First-principles data

Calculations on monoclinic ordered BeHg$_{0.5}$Zn$_{0.5}$Te$_{2}$ (Cm, No. 8) with HSE06 yield a Te-site bond length averaged over the 4 nearest neighbours of 2.605 angstrom.